Within PBEsol ΔSCF on r2SCAN+rVV10 geometries, a surface Cu atom (bonded to 9 Cu, and to Ti of the adsorbate; level with the adsorbate-free surface's top heavy atom; one of 3 alike) beside the adsorbed product of the step Ti(NMe2)4 → Ti(NMe2)3* + NMe2* on bare (111)-oriented copper surface (adsorbed at a surface density of 1.14 × 10¹⁴ per cm²) (remark: its lab check passed, but had no case like this; the product may have lower forms) is found to have a Cu 2p3/2 core-level binding energy relative to EF (calibrated against one experimental peak) of 932.64 eV and a binding energy offset of the copper 2p3/2 photoemission peak from the substrate's own peak of -0.17 eV.